Hf₄AuInN₂ (P6̄m2); DFT (r2SCAN); computed energy gap 0.00 eV
SrB₂O₄ (Pbcn); hybrid DFT (HSE06); computed energy gap 6.83 eV
GaS (P-6m2); r2SCAN+rVV10; computed energy gap 1.91 eV [experiment: GaS (P63/mmc): band gap 2.5 eV]
LaMgPdGa2 (Imm2); DFT (r2SCAN); computed energy gap 0.00 eV
TlNiSbS₃ (P2₁/m); hybrid DFT (HSE06); computed energy gap 0.77 eV
Na₅CuO₂(OH)₂ (Pnma); hybrid DFT (HSE06); computed energy gap 3.33 eV
TlUCl4 (C2/c); hybrid DFT (HSE06); computed energy gap 0.84 eV
BaCaPtO₃ (C2/m); hybrid DFT (HSE06); computed energy gap 2.19 eV
NaCuHf₂Se₅ (Cmcm); hybrid DFT (HSE06); computed energy gap 1.26 eV
CsTl₃(SeO₃)₂ (P3̄); hybrid DFT (HSE06); computed energy gap 3.85 eV
C₉H₁₁BO₄ (P1̄); hybrid DFT (HSE06); computed energy gap 4.68 eV
Rb3AuI2 (Immm); hybrid DFT (HSE06); computed energy gap 3.95 eV
AgC₅O₃NH₄S (C2); hybrid DFT (HSE06); computed energy gap 3.73 eV
Na2Zn(PO4)(OH) (P21/c); hybrid DFT (HSE06); computed energy gap 5.62 eV
Na₂Ag₂CaBr₆ (C2/m); hybrid DFT (HSE06); computed energy gap 3.98 eV
LiTiP2O7 (P21); hybrid DFT (HSE06); computed energy gap 3.19 eV